First-principles data

- MgIn8 (I4/mmm): DFT-r2SCAN imaginary part of the interband dielectric function at 0.5 eV 238, imaginary part of the interband dielectric function at 0.75 eV 114, imaginary part of the interband dielectric function at 1 eV 65, imaginary part of the interband dielectric function at 1.25 eV 45, imaginary part of the interband dielectric function at 1.5 eV 32, imaginary part of the interband dielectric function at 2 eV 14
- CaZrIr (P4/nmm, No. 129): DFT-r2SCAN imaginary part of the interband dielectric function at 3 eV 8.0, imaginary part of the interband dielectric function at 5 eV 10
- La2IrZn3 (Cm, No. 8): DFT-r2SCAN imaginary part of the interband dielectric function at 0.5 eV 92, imaginary part of the interband dielectric function at 0.75 eV 62, imaginary part of the interband dielectric function at 1 eV 43, imaginary part of the interband dielectric function at 1.25 eV 32, imaginary part of the interband dielectric function at 1.5 eV 25, imaginary part of the interband dielectric function at 2 eV 17
- Sc4Ir2Al (R-3m, No. 166): DFT-r2SCAN imaginary part of the interband dielectric function at 0.5 eV 42, imaginary part of the interband dielectric function at 0.75 eV 33, imaginary part of the interband dielectric function at 1 eV 25, imaginary part of the interband dielectric function at 1.25 eV 23, imaginary part of the interband dielectric function at 1.5 eV 16, imaginary part of the interband dielectric function at 2 eV 13
- HfNb2Au (P4mm, No. 99): DFT-r2SCAN imaginary part of the interband dielectric function at 0.5 eV 112, imaginary part of the interband dielectric function at 0.75 eV 72, imaginary part of the interband dielectric function at 1 eV 45, imaginary part of the interband dielectric function at 1.25 eV 34, imaginary part of the interband dielectric function at 1.5 eV 28, imaginary part of the interband dielectric function at 2 eV 22
- Y2Pd4Al5 (Fmmm, No. 69): DFT-r2SCAN imaginary part of the interband dielectric function at 3 eV 11, imaginary part of the interband dielectric function at 5 eV 7.1
- RhPt6Au (P4/mmm, No. 123): DFT-r2SCAN imaginary part of the interband dielectric function at 0.5 eV 104, imaginary part of the interband dielectric function at 0.75 eV 120, imaginary part of the interband dielectric function at 1 eV 76, imaginary part of the interband dielectric function at 1.25 eV 48, imaginary part of the interband dielectric function at 1.5 eV 33, imaginary part of the interband dielectric function at 2 eV 23
- Mg4Rh3Ag (R-3m, No. 166): DFT-r2SCAN imaginary part of the interband dielectric function at 0.5 eV 26, imaginary part of the interband dielectric function at 0.75 eV 24, imaginary part of the interband dielectric function at 1 eV 27, imaginary part of the interband dielectric function at 1.25 eV 28, imaginary part of the interband dielectric function at 1.5 eV 25, imaginary part of the interband dielectric function at 2 eV 16